Formula, Case, Method, Work function φ [eV], measured
AlB2-type YSi2(10-11) surface, film thickness 13.1 Å, r²SCAN+SOC, 4.0, YSi2 (phase not stated): work function = 3.26 eV